{"compound": "amorphous phase of InGaZnO4 (270 K/ps quench)", "system": "O atom (neighbours Zn at 1.88 Å (which has 4 O), In at 2.15 Å (5 O), In at 2.21 Å (6 O), In at 2.49 Å (6 O)), no defects, quench #4, broadening = 1 eV, energy calibrated to expt. ZnO peak", "method": "r2SCAN with half a core hole", "remark": "such values missed their lab check; a learned potential made the glass", "O K-edge XANES onset energy at σ = 0.25 Mb [eV]": 531.61, "centre of gravity of the oxygen K-edge X-ray absorption spectrum over 528–548 eV [eV]": 538.22, "O K-edge XANES peak energy (peak 1 of 4) [eV]": 534.1, "position of the 2nd of 4 oxygen K-edge absorption peaks [eV]": 536.1, "energy of the 3rd of 4 absorption maxima at the oxygen K edge [eV]": 538.7, "O K-edge XAS peak position (4th of 4 peaks) [eV]": 543.0}
{"compound": "amorphous indium gallium zinc oxide with an atomic ratio of In:Ga:Zn = 5:1:3", "system": "O atom (neighbours Ga at 1.83 Å (which has 4 O), In at 2.03 Å (5 O), In at 2.15 Å (6 O)), no defects, quench #3, broadening = 1 eV, energy calibrated to expt. ZnO peak", "method": "r2SCAN with half a core hole", "remark": "such values missed their lab check; a learned potential made the glass", "O K-edge XANES onset energy at σ = 0.25 Mb [eV]": 532.02, "centre of gravity of the oxygen K-edge X-ray absorption spectrum over 528–548 eV [eV]": 538.96, "O K-edge XANES peak energy (peak 1 of 4) [eV]": 533.6, "position of the 2nd of 4 oxygen K-edge absorption peaks [eV]": 536.2, "energy of the 3rd of 4 absorption maxima at the oxygen K edge [eV]": 538.4, "O K-edge XAS peak position (4th of 4 peaks) [eV]": 545.6}
{"compound": "Ga2O3 (amorphous)", "system": "O atom (neighbours Ga at 1.84 Å (which has 4 O), Ga at 1.95 Å (5 O), Ga at 1.99 Å (6 O)), no defects, quench #1, broadening = 1 eV, energy calibrated to expt. ZnO peak", "method": "r2SCAN with a full core hole", "remark": "such values missed their lab check; a learned potential made the glass", "O K-edge XANES onset energy at σ = 0.25 Mb [eV]": 532.88, "centre of gravity of the oxygen K-edge X-ray absorption spectrum over 528–548 eV [eV]": 538.86, "O K-edge XANES peak energy (peak 1 of 2) [eV]": 534.4, "position of the 2nd of 2 oxygen K-edge absorption peaks [eV]": 539.4}
{"compound": "amorphous indium gallium zinc oxide with an atomic ratio of In:Ga:Zn = 4:1:1", "system": "O atom (neighbours Ga at 1.88 Å (which has 4 O), In at 2.22 Å (6 O), Zn at 2.28 Å (5 O), In at 2.35 Å (6 O)), no defects, quench #3, broadening = 1 eV, energy calibrated to expt. ZnO peak", "method": "LAK with a full core hole on r2SCAN geometries", "remark": "such values missed their lab check; a learned potential made the glass", "O K-edge XANES onset energy at σ = 0.25 Mb [eV]": 531.73, "centre of gravity of the oxygen K-edge X-ray absorption spectrum over 528–548 eV [eV]": 537.79, "O K-edge XANES peak energy (peak 1 of 3) [eV]": 533.9, "position of the 2nd of 3 oxygen K-edge absorption peaks [eV]": 537.0, "energy of the 3rd of 3 absorption maxima at the oxygen K edge [eV]": 542.2}
{"compound": "amorphous In-Ga-Zn oxide (In:Ga:Zn = 1:2:1)", "system": "O atom (neighbours Ga at 1.86 Å (which has 4 O), In at 2.13 Å (5 O), In at 2.23 Å (5 O), In at 2.31 Å (6 O); 2.62 Å from the defect) at an O vacancy (charge +2; the missing O was bonded to 1 In and 2 Ga; nearest metals Ga at 2.0 Å, In at 2.4 Å, Ga at 2.6 Å, Zn at 2.6 Å and In at 3.2 Å), 1 eV broadening, energy scale calibrated to ZnO's measured peak", "method": "LAK with a full core hole on r2SCAN geometries", "remark": "such values missed their lab check; a learned potential made the glass; includes a lasting rearrangement of the glass", "O K-edge XANES onset energy at σ = 0.25 Mb [eV]": 531.72, "centre of gravity of the oxygen K-edge X-ray absorption spectrum over 528–548 eV [eV]": 538.96, "O K-edge XANES peak energy (peak 1 of 2) [eV]": 532.9, "position of the 2nd of 2 oxygen K-edge absorption peaks [eV]": 540.7}
{"compound": "amorphous indium gallium zinc oxide with an atomic ratio of In:Ga:Zn = 3:1:1", "system": "O atom (neighbours Ga at 1.90 Å (which has 5 O), Zn at 1.91 Å (4 O), Zn at 2.12 Å (5 O), In at 2.16 Å (6 O)), no defects, quench #1, broadening = 1 eV, energy calibrated to expt. ZnO peak", "method": "r2SCAN with a full core hole", "remark": "such values missed their lab check; a learned potential made the glass", "O K-edge XANES onset energy at σ = 0.25 Mb [eV]": 532.61, "centre of gravity of the oxygen K-edge X-ray absorption spectrum over 528–548 eV [eV]": 538.42, "O K-edge XANES peak energy (peak 1 of 2) [eV]": 535.7, "position of the 2nd of 2 oxygen K-edge absorption peaks [eV]": 539.9}